First-principles data

According to PBEsol (partly with r²SCAN force constants) + T-matrix and Boltzmann transport, interstitial Ta in wurtzite GaN [P63mc] (charge +3, no free-carrier scattering, 1e20 defects/cm³, averaged over directions) (remark: the same calculation in r2SCAN missed its lab check on dopants that give free carriers; the defect's scattering is probably a little low; rough, as a distortion around the defect is nearly unstable) has a reduction of the lattice thermal conductivity at 300 K of 82 % and an added thermal resistivity at 300 K of 20 m K/kW.

At the RPBE ΔSCF on r²SCAN+rVV10 geometries level, a surface Ti atom (bonded to H and 5 N, and to Si of the adsorbate; 0.1 Å below the adsorbate-free surface's top heavy atom) beside intact adsorbed SiH3 on bare, unpassivated (100) TiN (areal coverage of 0.86 per square nanometer) (remark: its lab check passed, but had no case like this) shows a core-level Ti 2p3/2 binding-energy shift (relative to the substrate's own line) of 0.11 eV.

According to HSE06 hybrid DFT, Hf replacing In paired with an In vacancy in bixbyite In2O3 (charge -1, spin 1/2, on the In site with 6 O at a mean 2.18 Å and the In site with 6 O at a mean 2.19 Å, about C1 symmetry, nucleus: O with 4 In at 2.16 to 2.22 Å, 2.66 Å from the atom with the most spin) (remark: this charge is never the stable one) has a principal ¹⁷O hyperfine value (smallest in size) of 3.54 MHz, a principal ¹⁷O hyperfine value (middle in size) of 3.89 MHz, a principal ¹⁷O hyperfine value (largest in size) of -26.9 MHz and a core-polarization part of the isotropic ¹⁷O hyperfine coupling of 8.43 MHz.

At the ωB97M-V/SMD//B3LYP-D4 level, the aqueous cleavage of the Ge-O bond of Ge(OGeH3)2(OH)-OGeH3 (a cluster model of GeO2) by HF with H3O⁺ (3 further explicit waters, etchant at 1 mol/L, its parts already together, associative path) (remark: this method missed its lab check) shows a Gibbs energy barrier at 25 °C (largest rise from the reactants or any minimum reached first) of 29.9 kJ/mol and a log10 of the Eyring rate per bond in s⁻¹ (25 °C, 1 mol/L of preassociated etchant) of 7.5.

At the PBEsol on r²SCAN geometries level, the recoil ejection of H from the surface of initially clean Cu(111) surface with H at a coverage of 9.1 × 10¹⁴ cm⁻² (PKA: outermost H with 3 H–Cu bonds to the surface, direction: outward normal, cell: 0.66 nm², temperature: 0 K) (remark: the same calculation in r2SCAN missed its lab check on differences between elements' cohesive energies) shows a frozen-atom removal energy (to take neutral H far away with every atom frozen) of 2.73 eV.

At the LAK with a full core hole on r²SCAN geometries level, an O atom (neighbours Zn at 1.89 Å (which has 4 O), In at 2.07 Å (5 O), In at 2.23 Å (5 O)) in InGaZnO4 (amorphous, low density, 4.75 g/cm³) (melt-quench model no. 6, without defects, 1 eV smearing, energy calibration from the experimental ZnO peak position) (remark: not checked against measurements; a learned potential made the glass) shows a peak cross-section of the O K-edge absorption (1st of 4 peaks) of 0.85 Mb, a peak cross-section of the O K-edge absorption (2nd of 4 peaks) of 0.83 Mb, a peak cross-section of the O K-edge absorption (3rd of 4 peaks) of 0.64 Mb and a peak cross-section of the O K-edge absorption (4th of 4 peaks) of 0.35 Mb.

At the LC-ωPBE-D3(BJ)/SMD//B3LYP-D4 level, the aqueous cleavage of the Sn-O bond of Sn(OH)3-OZn(OH)(H2O)2 (a cluster model of an oxide of In, Ga, Zn or Sn, such as IGZO or ITO) by H2O2 (keeping its O-O bond) (3 added explicit waters, c(etchant) = 1 mol/L, via initial addition of the new group to the metal) (remark: this method missed its lab check; includes the metal's uptake of water; the metal may hold too few waters; forms with a further bridge, which can be much lower, were left out) shows a Gibbs energy of the reactant complex relative to the separated reactants (25 °C) of -98.4 kJ/mol, a Gibbs energy of the first transition state relative to the separated reactants (Sn-O forms, 25 °C) of -60.2 kJ/mol, a Gibbs energy of the first intermediate relative to the separated reactants (with the bond whole and a new group other than water on the metal, 25 °C) of -83.9 kJ/mol, a Gibbs energy of the second transition state relative to the separated reactants (2 H transfers, 25 °C) of -67.1 kJ/mol and a Gibbs energy of the second intermediate relative to the separated reactants (with the bond whole and a new group other than water on the metal, 25 °C) of -97.4 kJ/mol.

At the PBEsol ΔSCF on r²SCAN+rVV10 geometries level, a surface Ti atom (bonded to 8 Si, and to C of the adsorbate; level with the adsorbate-free surface's top heavy atom) beside reacted SiMe3F (split into C3H9Si (on Si and Ti) and F (on Ti)) on clean C54-TiSi2(001) (areal coverage of 0.64 per square nanometer) (remark: its lab check passed, but had no case like this; the thin slab distorts; the surface is metastable, as it has a lower form; other products may be lower) shows a core-level Ti 2p3/2 binding-energy shift (relative to the substrate's own line) of 0.52 eV.

According to optB88-vdW//rev-vdW-DF2, the reaction MoCl5(a) + Si(a) → MoCl4(a) + SiCl(a) on Mo/Si-terminated (110) tetragonal MoSi2 (remark: this method puts whole depositions too far uphill) has a reaction energy (each species adsorbed separately) of -0.09 eV.

At the RPBE//rev-vdW-DF2 level, CO2* → CO* + O* on a NiSi(111) slab (Ni/Si-terminated) with a preadsorbed CO coverage of 8.6 nm⁻² (periodic surface cell of 1.16 square nanometres) (remark: not checked against measurements; the layer rearranges into a higher form than its reference, and a lower one may exist; the surface itself rearranges) shows a reaction energy (each species adsorbed separately) of -0.31 eV.

According to RPBE//rev-vdW-DF2, the elementary step IrH(CO)4* → Ir(CO)4* + H* on CO-covered Ir(111) with 5.8 preadsorbed CO per nm² (periodic surface cell of 1.03 square nanometres) (remark: the layer rearranges into a higher form than its reference, and a lower one may exist; only an estimate, as no saddle converged; the clean surface's value is doubtful) has an energy of the transition state less that on the clean surface, both relative to the gas of 1.91 eV.

At the G0W0@ωB97X-D3(BJ)//ωB97X-D3(BJ) level, gaseous Co(CO)(NO)(PMe3) (name: carbonyl(nitrosyl)(trimethylphosphine)cobalt) (remark: not checked against measurements; spin-contaminated) shows a binding energy of occupied level 31 (counted from the highest, with levels of like energy grouped) of 18.4 eV, a binding energy of occupied level 32 (counted from the highest, with levels of like energy grouped) of 18.5 eV, a binding energy of occupied level 33 (counted from the highest, with levels of like energy grouped) of 18.6 eV, a binding energy of occupied level 34 (counted from the highest, with levels of like energy grouped) of 19.6 eV, a binding energy of occupied level 35 (counted from the highest, with levels of like energy grouped) of 21.3 eV and a binding energy of occupied level 36 (counted from the highest, with levels of like energy grouped) of 23.1 eV.

At the harmonic transition-state theory on r²SCAN+rVV10//rev-vdW-DF2 level, the dissociation of adsorbed IrCl(CO)3 into adsorbed Ir(CO)3 and adsorbed Cl on the Si-terminated (011) surface of IrSi (b < a < c setting) precovered with 7.6 Si per nm² (periodic surface cell of 1.57 square nanometres) (remark: the same calculation in rev-vdW-DF2 missed its lab check on clean surfaces' barriers; no saddle, as the path falls straight to the products; may be too fast, as any rise to the separated fragments isn't counted) shows a log10 of the reaction probability per collision from the gas (300 °C) of 0.0.

At the r²SCAN-D4//ωB97X-D3(BJ) level, the oxidative addition reaction CuCl + GeH4 → CuH(GeH3)Cl in the gas phase (remark: the same calculation in ωB97M-V missed its lab check on activation energies) shows an activation enthalpy at 298 K (from separated reactants, triplet path) of 180.4 kJ/mol.

According to binary-encounter-Bethe (BEB) theory on G0W0 levels//ωB97X-D3(BJ), gaseous CoOCl2 (name: dichlorooxocobalt) (remark: not checked against measurements) has an electron-impact ionization rate coefficient (Maxwellian electrons, kT = 2 eV) of 1.4e-16 m³/s, an electron-impact ionization rate coefficient (Maxwellian electrons, kT = 3 eV) of 1.5e-15 m³/s, an electron-impact ionization rate coefficient (Maxwellian electrons, kT = 5 eV) of 1.1e-14 m³/s and an electron-impact ionization rate coefficient (Maxwellian electrons, kT = 10 eV) of 6.6e-14 m³/s.

According to r2SCAN meta-GGA, heavily doped InGaZnO4 (R3m) in which 3.1×10²¹ titanium atoms per cm³ replace 25% of the zinc atoms (Ga and Zn ordered into separate layers, periodic C_1h impurity centers in the neutral charge state, lattice vectors from r2SCAN before doping, SOC off) (remark: not checked against measurements; another form is close in energy, and other methods may prefer it) has a Fermi level above the conduction band edge (undoped host with as many electrons in rigid bands) of 1.979 eV and a density of states at the Fermi level (undoped host with as many electrons in rigid bands) of 3.4e+21 per eV per cm³.